First-principles data

PBE+D3(BJ) gives Hf5S6Se4 in P3m1 (-1% biaxial strain in the (0001) plane) a lattice parameter a of 3.613 Å, a cell parameter along the c axis of 29.51 Å, a crystallographic density D_x of 6.971 g/cm3, a mean nearest-neighbour distance of 2.576 Å, a shortest bond length from S to its first coordination sphere of 2.529 Å and a maximum first-shell S–neighbour separation r_max of 2.544 Å.
PBEsol predicts that rhombohedral Li3Ni3TeO8 in R-3m, No. 166 has a lattice parameter a of 5.913 Å, a cell parameter along the c axis of 14.55 Å, a crystallographic density D_x of 5.118 g/cm3, a mean nearest-neighbour distance of 1.986 Å, a shortest bond length from Ni to its first coordination sphere of 1.963 Å and a maximum first-shell Ni–neighbour separation r_max of 2.078 Å.